Meep, on r2SCAN with the gap of HSE06 predicts that CuAlTe2 in I-42d has a wire-grid extinction ratio at 193 nm of 24.5 dB and a wire-grid transmittance at 193 nm of 34 %.
DD-RSH-CAM with spin-orbit coupling gives the lutetium indium oxide LuInO₃ in R-3, rhombohedral a calculated excess of the least direct gap over the band gap by DD-RSH-CAM of 0.16 eV.
r2SCAN gives Sr₂GeSe₄ in Ama2, orthorhombic a lattice thermal conductivity in its best direction at 300 K by the Boltzmann equation in r2SCAN of 0.51 W/(m K).
DD-RSH-CAM with spin-orbit coupling predicts that Na2ZnSnS4 in I-4 has a calculated excess of the least direct gap over the band gap by DD-RSH-CAM of 0.00 eV.
r2SCAN gives Sr2IrO4 in I4/mmm a formation energy of -2.2 eV per atom.
r2SCAN+rVV10 gives Mo2TcSe3I in P-1 a bulk modulus of 57 GPa.
r2SCAN gives intermetallic HfZr₂ in P6/mmm, hexagonal a net magnetic moment of 0.0 μB per atom.
r2SCAN, harmonic gives Ta3AlB8 in P6/mmm a lowest optical phonon at Γ (negative if imaginary) by r2SCAN of 80 cm⁻¹, a highest phonon at Γ without the LO shift by r2SCAN of 888 cm⁻¹, a lowest phonon among the waves that double the cell (negative if imaginary) by r2SCAN of 30 cm⁻¹, a most imaginary phonon (negative, or 0 if there is none) by r2SCAN of 0 cm⁻¹, a top of the phonon spectrum by r2SCAN of 890 cm⁻¹ and a mean phonon frequency by r2SCAN of 482 cm⁻¹.